First-principles data

r2SCAN meta-GGA predicts that amorphous Sc$_{0.8}$Zr$_{0.2}$O$_{1.6}$ in contact with 4H-SiC (remark: a learned potential made the glass) has a gate dielectric density of 4.00 g/cm³ and a high-frequency dielectric constant of the insulator of 4.21.
r2SCAN meta-GGA gives a CoHf gate electrode on amorphous HfO$_{2}$ (remark: a learned potential made the glass; this method failed a lab check: effective work function on HfO₂) an effective work function (EWF) of 3.66 eV.
HSE06+SOC predicts that the Ge$_{1-x}$Sn$_{x}$ (x = 0.125)/Si$_{1-x}$Sn$_{x}$ (x = 0.09375) heterojunction, (001) orientation, at the in-plane lattice constant of Ge has a ΔE$_{c}$ (Si$_{0.90625}$Sn$_{0.09375}$ relative to Ge$_{0.875}$Sn$_{0.125}$) of -0.500 eV and a ΔE$_{v}$ (Ge$_{0.875}$Sn$_{0.125}$ relative to Si$_{0.90625}$Sn$_{0.09375}$) of 0.678 eV.
r²SCAN+rVV10 with HSE06 band edges gives R-3m B6As(10-11) on Fd-3m ZnCr2O4(110) a ΔE$_{v}$ (B$_{6}$As relative to ZnCr$_{2}$O$_{4}$) of 0.622 eV and a ΔE$_{c}$ (B$_{6}$As relative to ZnCr$_{2}$O$_{4}$) of -0.243 eV.
HSE06+SOC predicts that the GaAs$_{1-x}$Sb$_{x}$ (x = 0.9375)/AlAs$_{1-x}$Sb$_{x}$ (x = 0.5625) heterojunction, (110) orientation, at the in-plane lattice constant of GaSb has a ΔE$_{c}$ (AlAs$_{0.4375}$Sb$_{0.5625}$ relative to GaAs$_{0.0625}$Sb$_{0.9375}$) of 0.359 eV, a ΔE$_{v}$ (GaAs$_{0.0625}$Sb$_{0.9375}$ relative to AlAs$_{0.4375}$Sb$_{0.5625}$) of 0.573 eV, a calculated band gap E$_{g}$ of GaAs$_{0.0625}$Sb$_{0.9375}$ of 0.481 eV and a calculated band gap E$_{g}$ of AlAs$_{0.4375}$Sb$_{0.5625}$ of 1.41 eV.
r²SCAN+rVV10 with HSE06 band edges gives a Li$_{2}$CeP$_{2}$ (0001)/SnSb$_{2}$Te$_{4}$ (0001) stack a ΔE$_{v}$ (Li$_{2}$CeP$_{2}$ relative to SnSb$_{2}$Te$_{4}$) of -0.342 eV and a ΔE$_{c}$ (Li$_{2}$CeP$_{2}$ relative to SnSb$_{2}$Te$_{4}$) of 0.875 eV.
r²SCAN+rVV10 with HSE06 band edges predicts that P63/mmc Be(10-10) on P21/c LaVO4(001) (remark: this method failed a lab check: a barrier's change between two metals on one substrate) has an n-type SBH of 0.618 eV and a p-type SBH of 4.50 eV.
r²SCAN+rVV10 predicts that a film of Pd (100) on Ba$_{4}$As$_{2}$O (001) has a shortest interatomic distance across the interface of 2.44 Å and an interface dipole potential of 2.75 eV.
HSE06+SOC gives the AlAs$_{1-x}$Sb$_{x}$ (x = 0.1875)/GaAs heterojunction, (001) orientation, at the in-plane lattice constant of AlAs$_{0.8125}$Sb$_{0.1875}$ a ΔE$_{c}$ (GaAs relative to AlAs$_{0.8125}$Sb$_{0.1875}$) of -0.255 eV, a ΔE$_{v}$ (AlAs$_{0.8125}$Sb$_{0.1875}$ relative to GaAs) of -0.364 eV, a calculated band gap E$_{g}$ of AlAs$_{0.8125}$Sb$_{0.1875}$ of 1.65 eV and a calculated band gap E$_{g}$ of GaAs of 1.03 eV.
r²SCAN+rVV10 gives MnSc$_{3}$C$_{3}$ (space group Cmcm, orthorhombic) an interfacial adhesion work W$_{adh}$ with Cu(111) at the r²SCAN+rVV10 level of 2.31 J/m².
r²SCAN+rVV10 with HSE06 band edges predicts that a ZnGa$_{2}$Te$_{4}$ (001)/BaSnO$_{3}$ (110) stack, lattice match 4 has a ΔE$_{v}$ (ZnGa$_{2}$Te$_{4}$ relative to BaSnO$_{3}$) of 2.37 eV and a ΔE$_{c}$ (ZnGa$_{2}$Te$_{4}$ relative to BaSnO$_{3}$) of 1.32 eV.
r²SCAN+rVV10 predicts that a film of Sn (100) on Mg (0001), lattice match 2 has a W$_{sep}$ of 1.22 J/m², a shortest interatomic distance across the interface of 2.90 Å and a contact potential difference of 0.332 eV.
r²SCAN+rVV10 with HSE06 band edges predicts that R-3c Zr3O(10-11) on Pnma GeSe(001) (remark: this method failed a lab check: a barrier's change between two metals on one substrate) has an n-type SBH of 0.798 eV and a p-type SBH of 0.534 eV.
r²SCAN+rVV10 gives a film of ThIr$_{5}$ (10$\bar{1}$0) on Ge$_{2}$Sb$_{2}$Te$_{5}$ (0001) a shortest interatomic distance across the interface of 2.62 Å and an interface dipole potential of -0.834 eV.
r²SCAN+rVV10 with HSE06 band edges predicts that Au (111) deposited on Li$_{3}$As (0001) (remark: this method failed a lab check: a barrier's change between two metals on one substrate) has an n-type SBH of 0.432 eV and a p-type SBH of 0.650 eV.
r²SCAN+rVV10 predicts that a film of MgPd (111) on Cu$_{2}$MgSiSe$_{4}$ (010) has a shortest interatomic distance across the interface of 2.53 Å and an interface dipole potential of -0.202 eV.